Calculated properties

Compound, Space group, Functional, Energy of mixing from ZnTiO3 and MgTiO3 in the R-3 structure [meV/atom]
MgZnTi2O6, "R3, No. 146", DFT (PBE), -2.574